DFT results

formula  symmetry  system  method  remark  result
Sr5Si4  #12  (0 1 0) facet, d_slab = 9.6 Å  r2SCAN+D3(BJ)-ATM  -  density of states within about 0.2 eV of the Fermi level 0.492 states/eV per atom
Al6AgNiPt2  #156  (11-20) facet, d_slab = 8.4 Å  SOGGA  -  density of states within about 0.2 eV of the Fermi level 0.341 states/eV per atom
WPt2Cu  P4/mmm  (110) surface, 3.9 Å film  LDA  -  density of states within about 0.2 eV of the Fermi level 0.865 states/eV per atom
Al2CuCo  #225  -  LDA  -  density of states within about 0.2 eV of the Fermi level 0.514 states/eV per atom; mean Fermi velocity 5.552 10⁵ m/s
UOS  P4/nmm  -  r2SCAN+SOC  doubtful  density of states within about 0.2 eV of the Fermi level 0.266 states/eV per atom
Mg4Ca3  #176  (0001) facet, d_slab = 8.2 Å  HSE  -  density of states within about 0.2 eV of the Fermi level 0.701 states/eV per atom
NbZrSb  #62  (1 0 0) facet, d_slab = 14.7 Å  HSE  -  density of states within about 0.2 eV of the Fermi level 0.498 states/eV per atom
Pd5V2  #15  (1 1 0) facet, d_slab = 8.7 Å  r²SCAN  -  density of states within about 0.2 eV of the Fermi level 0.803 states/eV per atom; spin polarisation near the Fermi level 38.34 %; largest spin moment on one atom 1.947 μB
ordered CoGa0.5Al0.5  #225  (1 1 0) facet, d_slab = 4.0 Å  MVS  -  density of states within about 0.2 eV of the Fermi level 1.363 states/eV per atom; spin polarisation near the Fermi level -72.25 %; largest spin moment on one atom 1.561 μB
CaAuZn3  Cmcm  (110) surface, 10.2 Å film  vdW-DF3-opt2  -  density of states within about 0.2 eV of the Fermi level 0.477 states/eV per atom
TaZr2S6  #12  two-dimensional structure, layer number N = 1  r²SCAN  -  density of states within about 0.2 eV of the Fermi level 0.336 states/eV per atom
Rh4Zn3Sb  I4/mmm  (100) surface, 10.8 Å film  r2SCAN+D3(BJ)  -  density of states within about 0.2 eV of the Fermi level 0.435 states/eV per atom
Cr5V  #65  (1 0 0) facet, d_slab = 12.0 Å  r²SCAN  -  density of states within about 0.2 eV of the Fermi level 0.724 states/eV per atom
Au2MgCa  #166  (11-20) facet, d_slab = 9.3 Å  HSE  -  density of states within about 0.2 eV of the Fermi level 0.368 states/eV per atom
titanium monosilicide  #63  -  HSE  -  density of states within about 0.2 eV of the Fermi level 0.263 states/eV per atom; mean Fermi velocity 4.144 10⁵ m/s
Pt2MnSc  #139  (1 0 0) facet, d_slab = 4.1 Å  r²SCAN  -  density of states within about 0.2 eV of the Fermi level 0.468 states/eV per atom; spin polarisation near the Fermi level -16.14 %; largest spin moment on one atom 4.455 μB